Computed values

## triclinic Yb2(C2O4)(HPO3)2·4H2O (P-1, No. 2)
DFT-r2SCAN results
electron m* at 9° relative to [101]: 23 m₀

## trigonal K3Nb3O12B2 (P31m, No. 157)
DFT-r2SCAN results
rigidity modulus: 49.1 GPa
Young's modulus of elasticity: 130 GPa
Poisson coefficient: 0.33
density ρ: 3.82 g/cm3
bulk modulus (K): 115 GPa
universal anisotropy index (5G_V/GR + KV/KR − 6): 2.8

## monoclinic Sn4Ca3Sr2 (P2_1/c, No. 14)
DFT-r2SCAN results
mean net atomic charge of Sr from Bader analysis: 1.36 e
mean net atomic charge of Ca from Bader analysis: 1.35 e
mean net atomic charge of Sn from Bader analysis: -1.69 e

## orthorhombic Nb3O7Cl (Pnma, No. 62)
DFT-HSE06 results
calculated minimum direct energy gap: 3.35 eV
bandgap calculated with spin–orbit coupling (SOC): 3.34 eV

## rhombohedral VTaMg2O6 (R3, No. 146)
r²SCAN+U results
elastic stiffness C11: 327 GPa
elastic stiffness C12: 137 GPa
elastic stiffness C13: 117 GPa
elastic stiffness C33: 307 GPa
elastic stiffness C44: 71.2 GPa
elastic stiffness C14: 9.3 GPa

## tetragonal Pd2USi2 (I4/mmm, No. 139)
DFT-r2SCAN results
absolute local spin moment on U including SOC: 2.19 μ_B

## cubic FeAgK2F6 (Fm-3m, No. 225)
r²SCAN+U results
zz component of the K electric-field-gradient tensor in its principal axis system: 0.00 ×10²¹ V/m²
zz component of the Ag electric-field-gradient tensor in its principal axis system: 0.16 ×10²¹ V/m²
EFG asymmetry (Ag): 0.00
zz component of the Fe electric-field-gradient tensor in its principal axis system: -0.018 ×10²¹ V/m²
EFG asymmetry (Fe): 0.00
zz component of the F electric-field-gradient tensor in its principal axis system: 7.55 ×10²¹ V/m²

## hexagonal YBa3B9O18 (P6_3/m, No. 176)
r²SCAN shifted to the HSE06 gap results
ordinary refractive index at 589 nm: 1.71
n (E ∥ c, λ = 589 nm): 1.62